DFT results

SiFI/TiSi$_2$(021) adsorption system (C49 phase, Si outermost layer, axes ordered a < c < b)
functional: rev-vdW-DF2
remark: this method missed its lab check
reaction energy of formation from gaseous HF, SiH$_4$, HI and H$_2$: -2.71 eV

N_O in amorphous In-Ga-Zn-O (In:Ga:Zn = 10:1:1), E$_F$ at CBM, vs. ½N$_2$ and ½O$_2$, original O-site coordination: 1 Ga (1.87 Å) + 2 In (2.19, 2.31 Å)
functional: HSE06
remark: a learned potential made the glass; not checked against measurements, and a related check on crystals missed; one site in one model
defect formation energy, q = +1: 5.16 eV
defect formation energy, q = -1: 4.41 eV

Al(acac)Cl adsorbed on Al/Sc-terminated Al3Sc(111), acac: acetylacetonate
functional: r²SCAN+rVV10//rev-vdW-DF2
remark: the same calculation in rev-vdW-DF2 missed its lab check; some starts fell apart, so it may be short-lived
formation energy relative to Al(s), CH$_4$(g), H$_2$O(g), HCl(g) and H$_2$(g): 1.68 eV

Ru(PhEt) adsorbed on Ru(10-11), PhEt: ethylbenzene
functional: r²SCAN+rVV10//rev-vdW-DF2
remark: the same calculation in rev-vdW-DF2 missed its lab check
formation energy relative to Ru(s), CH$_4$(g) and H$_2$(g): 6.65 eV

F interstitial in low-density amorphous InGaZnO$_4$ (4.75 g/cm³), site occupied as fluoride at defect charge -1, F shared by two In cations 2.16 and 2.24 Å away, electron chemical potential at the CBM, ½F$_2$ reference state
functional: DD-PBE0
remark: a learned potential made the glass; not checked against measurements; one site in one model
defect formation energy, q = -1: -4.03 eV

CHCHCCH on the (110) surface of molybdenum
functional: RPBE//rev-vdW-DF2
remark: the same calculation in rev-vdW-DF2 missed its lab check
E$_f$ (vs. CH$_4$(g), H$_2$(g)): 3.81 eV

F_O defect in a-In-Zn-O (In/Zn = 1/3), fourfold oxygen site, bonds before substitution 1.95, 1.99 and 2.04 Å to Zn and 2.08 Å to In, ε$_F$ at the CBM, ½F$_2$ and ½O$_2$ as references
functional: HSE06
remark: a learned potential made the glass; not checked against measurements; one site in one model; may include the glass's own relaxation; the ion has left its site, so it's more like an interstitial near a neutral vacancy
defect formation energy, q = -1: 0.35 eV

H_i point defect near the interface of a-Al$_2$O$_3$ on a-InGa$_3$Zn$_2$O$_8$, amorphous InGa$_3$Zn$_2$O$_8$ layer, 1.5 Å away from interface 2, bonded to 1 oxygen when the charge is +1, and to 1 aluminum and 1 zinc when it is -1, Fermi level at the top of the valence band of amorphous InGa$_3$Zn$_2$O$_8$, with respect to H$_2$ molecules
functional: r2SCAN
remark: one site in one model; not checked against measurements
formation energy (q = +1): -2.22 eV
formation energy (q = -1): 3.20 eV

O vacancy near the interface of SiO$_2$ on polar 4H-SiC surfaces, 3.8 Å into the amorphous SiO2 from interface 2, the C face, (000-1), of 4H-SiC against SiO2, at a site bonded to 2 Si, Fermi level at the VBM of 4H-SiC, against O2 molecules
functional: HISS
remark: one site in one model; not checked against measurements
formation energy (q = +2): 3.31 eV
formation energy (q = +1): 5.71 eV
formation energy (q = 0): 7.01 eV

peroxide center from intrinsic hole trapping (q = +2) in amorphous indium-gallium-zinc oxide with a metal atom ratio of 1:2:1, on atoms within a few Å of an O site at the top of the valence band, originally bonded to Ga at 1.88 Å, Zn at 1.95 Å, Zn at 2.00 Å, Zn at 2.08 Å, Fermi level at the conduction band minimum, against the perfect film
functional: DD-PBE0
remark: a learned potential made the glass; not checked against measurements, and a related check on crystals missed; one site in one model
defect formation energy, q = +2: 4.23 eV

N_O in amorphous In-Ga-Zn-O (In:Ga:Zn = 2:2:1), O site, originally CN = 3 with r(O–In) = 2.05, 2.07, 2.14 Å, E$_C$ − E$_F$ = 0, w.r.t. ½N$_2$ and ½O$_2$
functional: HSE06 (relaxed in HSE06)
remark: a learned potential made the glass; not checked against measurements, and a related check on crystals missed; one site in one model
defect formation energy, q = +1: 5.23 eV
defect formation energy, q = -1: 3.85 eV

Ni(EtCp) adsorbed on Ni/Si-terminated NiSi(010) (axes b < a < c)
functional: optB88-vdW//rev-vdW-DF2
remark: the same calculation in rev-vdW-DF2 missed its lab check
formation energy relative to Ni(s), CH$_4$(g) and H$_2$(g): 5.11 eV

CH3CHC adsorbed on Al/Co-terminated CoAl(110)
functional: RPBE//rev-vdW-DF2
remark: the same calculation in rev-vdW-DF2 missed its lab check
E$_f$ (vs. CH$_4$(g), H$_2$(g)): 3.14 eV

Cl_O defect in a-In-Zn-O (In/Zn = 1/5), site: O, original bonds: Zn 1.96/1.99/2.01/2.09 Å, Fermi level: CBM, reference states: ½Cl$_2$ and ½O$_2$
functional: HSE06
remark: a learned potential made the glass; not checked against measurements; one site in one model; the ion has left its site, so it's more like an interstitial near a neutral vacancy; includes a lasting rearrangement of the glass
defect formation energy, q = -1: 3.61 eV

CHNH$_2$ adsorbed on the (10-12) facet of TaSi$_2$ with Si as the terminating layer
functional: r²SCAN+rVV10//rev-vdW-DF2
remark: the same calculation in rev-vdW-DF2 missed its lab check; the surface itself rearranges
formation energy taking CH$_4$(g), NH$_3$(g) and H$_2$(g) as reference states: 0.90 eV

N on O's site in amorphous In-Ga-Zn oxide (In:Ga:Zn = 4:1:1), at an O site originally bonded to In at 2.07 Å, In at 2.10 Å, In at 2.23 Å, Fermi level at the conduction band minimum, against ½N2 and ½O2
functional: HISS
remark: a learned potential made the glass; not checked against measurements, and a related check on crystals missed; a single hole may be bound too weakly; one site in one model
defect formation energy, q = 0: 4.79 eV

one excess H2O in molecular or dissociated (2 OH) form in a-InGaZnO (In/Ga/Zn = 5/1/6), at a site beside a void where it rests at charge 0 as two hydroxyls, with O bonded to Zn at 2.01 Å, Zn at 2.18 Å, In at 2.21 Å, and O bonded to Ga at 2.04 Å, In at 2.35 Å, Zn at 2.38 Å, Fermi level at the conduction band minimum, against water vapour
functional: DD-PBE0
remark: a learned potential made the glass; not checked against measurements, and a related check on crystals missed; without dispersion; one site in one model; includes a lasting rearrangement of the glass
defect formation energy, q = 0: -0.74 eV

Ti(CH3CH(CH3)OH)(CH3CH(CH3)O)3(NH) adsorbed on N/Ti-terminated TiN(100)
functional: rev-vdW-DF2
remark: this method missed its lab check
formation energy relative to Ti(s), CH$_4$(g), H$_2$O(g), NH$_3$(g) and H$_2$(g): 0.95 eV

V_N near the Si$_3$N$_4$/GaN interface on the polar faces of GaN, 1.5 Å into the amorphous Si3N4 from interface 1, the Ga face, (0001), of GaN against Si3N4, at a site bonded to 1 Ga + 2 Si, Fermi level at the VBM of GaN, against N2 molecules
functional: HISS
remark: one site in one model; the defect moves or rebonds away from this site; not checked against measurements
formation energy (q = +1): -0.03 eV
formation energy (q = 0): 3.05 eV
formation energy (q = -1): 5.42 eV

SiHBr$_2$ on Si-terminated HfSi(210) (b < c < a setting)
functional: RPBE//rev-vdW-DF2
remark: the same calculation in rev-vdW-DF2 missed its lab check; some starts fell apart, so it may be short-lived
formation energy taking HBr(g), SiH$_4$(g) and H$_2$(g) as reference states: -2.31 eV

near-interface oxygen vacancy in a-Al$_2$O$_3$/a-InGaZnO$_4$, with the Fermi level at the a-InGaZnO$_4$ VBM and O$_2$ molecules as reference state, 5.1 Å into a-Al$_2$O$_3$ from interface 1, 4 aluminum neighbors
functional: HSE06
remark: one site in one model; a nearby site is lower; a lower state of another sort isn't counted; a lower structure may be missing; not checked against measurements
formation energy (q = +2): -0.43 eV

BN adsorbed on Si-terminated NiSi2(111)
functional: r²SCAN+rVV10//rev-vdW-DF2
remark: the same calculation in rev-vdW-DF2 missed its lab check
formation energy taking BH$_3$(g), NH$_3$(g) and H$_2$(g) as reference states: 0.02 eV

W(CH$_2$) on the (110) surface of tungsten
functional: RPBE//rev-vdW-DF2
remark: the same calculation in rev-vdW-DF2 missed its lab check
formation energy relative to W(s), CH$_4$(g) and H$_2$(g): 2.14 eV

titanium diboride (P6/mmm), neutral Ti vacancy defect
functional: r2SCAN
remark: not checked against measurements; may not be converged with the cell's size
formation energy with μ_Ti = E$_{bulk}$(Ti): 5.19 eV